Computed values

[r2SCAN] cubic CrTe2 (Pa-3): ρ = 6.78 g/cm^3, formation energy with respect to competing phases = 78 meV atom⁻¹, crystal binding energy relative to isolated atoms = 2.98 eV per atom, electronic density of states at the Fermi level N(EF) = 0.28 per eV per atom
[r2SCAN] Na7Pd3Pb5 (P31m): ρ = 6.23 g/cm^3, crystal binding energy relative to isolated atoms = 2.50 eV per atom, electronic density of states at the Fermi level N(EF) = 0.72 per eV per atom
[r2SCAN] hexagonal LaFeNi4 (P6222): ρ = 8.25 g/cm^3, crystal binding energy relative to isolated atoms = 4.72 eV per atom, electronic density of states at the Fermi level N(EF) = 0.702 per eV per atom
[PBE] trigonal V7B6S6 (P-31m): ρ = 4.53 g/cm^3, formation energy with respect to competing phases = 26 meV atom⁻¹, crystal binding energy relative to isolated atoms = 5.78 eV per atom, electronic density of states at the Fermi level N(EF) = 0.38 per eV per atom
[r2SCAN] tetragonal Sr2MnFeSn2 (P4/nmm): ρ = 5.29 g/cm^3, formation energy with respect to competing phases = 146 meV atom⁻¹, crystal binding energy relative to isolated atoms = 3.39 eV per atom, electronic density of states at the Fermi level N(EF) = 0.03 per eV per atom
[r2SCAN] vacancy-ordered double perovskite Rb2PdBr6: ρ = 4.35 g/cm^3, formation energy with respect to competing phases = -75 meV atom⁻¹, crystal binding energy relative to isolated atoms = 2.66 eV per atom
[r2SCAN] orthorhombic ZrRhP (Pnma): ρ = 8.15 g/cm^3, formation energy with respect to competing phases = -196 meV atom⁻¹, electronic density of states at the Fermi level N(EF) = 0.08 per eV per atom
[r2SCAN] orthorhombic CsBiHf2O6 (Pmm2): ρ = 9.01 g/cm^3, formation energy with respect to competing phases = 56 meV atom⁻¹, crystal binding energy relative to isolated atoms = 6.08 eV per atom
[r2SCAN+rVV10] CsLa2CuSe6 (C2/m): ρ = 5.35 g/cm^3, formation energy with respect to competing phases = 16 meV atom⁻¹, crystal binding energy relative to isolated atoms = 4.47 eV per atom
[r2SCAN+U] orthorhombic MnFe2O4 (Imma): ρ = 4.94 g/cm^3; vs expt.: MnFe2O4 (spinel, Fd-3m): density = 4.87 g/cm³ (X-ray density)
[r2SCAN+U] cubic Ni6SeO8 (Fm-3m): ρ = 6.20 g/cm^3, formation energy with respect to competing phases = 167 meV atom⁻¹
[r2SCAN] Ti4MnBeSi2 (I4/mcm): ρ = 4.57 g/cm^3, formation energy with respect to competing phases = 53 meV atom⁻¹, crystal binding energy relative to isolated atoms = 4.94 eV per atom, electronic density of states at the Fermi level N(EF) = 0.42 per eV per atom
[r2SCAN+U] monoclinic FeOF (Cm): ρ = 4.53 g/cm^3, formation energy with respect to competing phases = 9 meV atom⁻¹; vs expt.: FeOF (rutile, P42/mnm): density = 4.58 g/cm³ (X-ray density, X-ray cell)
[r2SCAN+D3] orthorhombic BaZn2BiAs (Pnma): ρ = 7.09 g/cm^3, formation energy with respect to competing phases = 11 meV atom⁻¹, electronic density of states at the Fermi level N(EF) = 0.01 per eV per atom
[PBE] tetragonal MnNi3Ge (P4/nmm): ρ = 8.28 g/cm^3, formation energy with respect to competing phases = 33 meV atom⁻¹, crystal binding energy relative to isolated atoms = 4.59 eV per atom, electronic density of states at the Fermi level N(EF) = 0.21 per eV per atom
[PBE] orthorhombic Ru4OsIr3 (Cmmm): ρ = 17.23 g/cm^3, formation energy with respect to competing phases = 40 meV atom⁻¹, crystal binding energy relative to isolated atoms = 7.18 eV per atom, electronic density of states at the Fermi level N(EF) = 0.89 per eV per atom